* SnW2S4Se2 [Cm, No. 8], sheet, 2-layer stack: DFT (LDA) (remark: doubtful) EA 5.41 eV
* SbS2, sheet: HSE03 (remark: doubtful: the cell's symmetry or starting geometry may have kept it from a lower structure) EA 3.19 eV
* BeAg2SnTe4 [I-42m], (100) surface, 6.1 Å film: SOGGA EA 4.53 eV
* Ca4GeS5 [I4], (100) surface, 17.7 Å film: DFT (PBEsol) EA 2.45 eV
* Al3InP3As (010) surface [Cm, No. 8], slab thickness = 4.0 Å: N12-SX EA 3.34 eV
* MnCs2Br6, (111) film, roughly 12 angstroms thick, using the ordered phase's crystallographic axes, outermost cesium atoms replaced by thallium: DFT (LDA) EA 5.81 eV
* Ga2TeS, sheet: HSEsol (remark: doubtful) EA 3.59 eV
* RbC (010) surface [Pnma, No. 62], slab thickness = 11.7 Å: hybrid DFT (HSE06) EA 0.72 eV
* SnAgBaNaSe4 (100) surface [I-4, No. 82], slab thickness = 11.1 Å: r2SCAN+SOC EA 4.00 eV
* SnMgNa2Se4 (100) surface [I-4, No. 82], slab thickness = 13.8 Å: hybrid DFT (HSE06) EA 3.81 eV
* calcium dioxide (001) surface [Immm, No. 71], slab thickness = 9.1 Å: DFT (r2SCAN) EA 1.73 eV
* Ti2TeSe6, Po atom occupying a Te lattice site (Po(Te)) in a sheet, substitution level 1/5: r2SCAN+D3(BJ) EA 5.23 eV
* ScYTe3 (010) surface [P2_1/m, No. 11], slab thickness = 8.4 Å: HISS+SOC EA 4.48 eV
* TiZr2GeO8 (010) surface [Imm2, No. 44], slab thickness = 9.9 Å: hybrid DFT (HSE06) EA 4.69 eV
* CdZn4S3Te2 [Imm2], (010) surface, 8.1 Å film: DFT (r2SCAN) EA 3.71 eV
* NbTlOF4 (100) surface [C2, No. 5], slab thickness = 13.9 Å: DFT (r2SCAN) EA 4.05 eV